First-principles data

| Crystal | System | Theory | CN_eff(Ho) | Average length of bonds to Ho [angstrom] | CN_eff(Zr) | Average length of bonds to Zr [angstrom] | CN_eff(O) | Average length of bonds to O [angstrom] |
|---|---|---|---|---|---|---|---|---|
| orthorhombic antipolar ZrO$_2$ (space group No. 61, Pbca) containing holmium on 12.5% of its cation sites and charge-balancing oxygen vacancies on 3.12% of its O sites | unstressed, disorder represented by a single Zr$_{28}$Ho$_4$O$_{62}$ quasirandom cell | r2SCAN+rVV10 | 6.8 | 2.289 | 6.6 | 2.141 | 3.4 | 2.153 |